{"compound": "hexagonal HfNiGe", "space_group": "P6_3mc", "method": "DFT-LDA", "remark": "doubtful: it includes the strain energy of another functional's geometry", "formation energy from the elements [eV atom⁻¹]": -0.79}
{"compound": "tetragonal NbCo5Al4", "space_group": "P4/mmm", "system": "Ni_Co (site 2 of 3), 1 out of 20", "method": "DFT (r2SCAN)", "lattice parameter a [Å]": 2.791, "cell parameter along the c axis [Å]": 15.12, "mean dopant–neighbour distance over the 13 closest atoms [Å]": 2.665, "relative change in volume per atom [%]": 0.099}
{"compound": "monoclinic Nb9Pd25Au2", "space_group": "Cm", "system": "closely spaced dopants", "method": "DFT (PBEsol)", "electronic density of states near the Fermi level (within about 0.4 eV) [states/eV per atom]": 0.512}
{"compound": "tetragonal ScCu4P2", "space_group": "P4_2/mnm", "system": "V_Sc^0, simulation box of 28 atoms", "method": "optPBE-vdW", "electronic density of states near the Fermi level (within about 0.4 eV) [states/eV per atom]": 0.261}
{"compound": "triclinic CaGe2O5", "space_group": "P-1", "system": "Ir_Ge (site 3 of 3), 1 out of 8", "method": "DFT (PBEsol)", "remark": "doubtful", "computed widest gap in the density of states around E_F [eV]": 0.714}
{"compound": "monoclinic BeP2 (100) surface", "space_group": "P2_1/c", "system": "film 7.9 angstroms in thickness", "method": "DFT (PBEsol)", "IP [eV]": 5.12}
{"compound": "rhombohedral Nb7Rh", "space_group": "R-3m", "system": "V_Nb^0 (site 3 of 3), Rh-rich limit, 32-atom supercell", "method": "hybrid DFT (HSE06)", "remark": "doubtful: it includes the strain energy of another functional's geometry", "defect formation energy [eV]": 3.53}
{"compound": "monoclinic Bi2Se3 (100) surface", "space_group": "P2_1/m", "system": "film 21.7 angstroms in thickness", "method": "optB86b-vdW", "remark": "doubtful: it includes the strain energy of another functional's geometry", "E_surf [J/m2]": 0.24}
{"compound": "triclinic Sn7SiGe8", "space_group": "P1", "system": "As_Ge (site 2 of 8), 1 out of 16", "method": "DFT (PBEsol)", "computed ε(lowest unoccupied) − ε(highest occupied) [eV]": 0.000}
{"compound": "monoclinic Y4AlSiNO8", "space_group": "P2_1/c", "system": "S_N, 1 out of 4", "method": "DFT (r2SCAN)", "total magnetization of the cell [μ_B]": 1, "max. atomic spin moment m_s [μ_B]": 0.065}
{"compound": "ReO3-type AlF3", "system": "He_i^0, Al-rich limit, 64-atom supercell", "method": "TM", "remark": "doubtful: it includes the strain energy of another functional's geometry", "defect formation energy [eV]": 0.01}
{"compound": "tetragonal Mg5Pd", "space_group": "P4/mmm", "system": "V_Mg^0 (site 2 of 3), Pd-rich limit, 24-atom supercell", "method": "DFT (r2SCAN)", "defect formation energy [eV]": 1.40}
{"compound": "tetragonal RbKMgH4", "space_group": "I4mm", "method": "PET-MAD-S 1.6 (machine-learned potential)", "cell volume per atom [A^3/atom]": 16.3}
{"compound": "HfGe", "space_group": "Cmcm", "system": "(001) surface, 9.6 Å film", "method": "MACE-MPA-0 (machine-learned potential)", "E_surf [J/m2]": 1.54}
{"compound": "MoIrAl", "system": "(001) film, about 11 Å thick ({10-10} on the underlying hexagonal axes), with Ru for the outermost Al", "method": "DFT (r2SCAN)", "electronic density of states near the Fermi level (within about 0.2 eV) [states/eV per atom]": 0.756, "spin polarisation near the Fermi level [%]": -1.47, "max. atomic spin moment m_s [μ_B]": 1.617}
{"compound": "orthorhombic Au6Ag5Ge", "space_group": "Immm", "method": "DFT (PBEsol)", "Debye temperature derived from elastic moduli [K]": 166.1}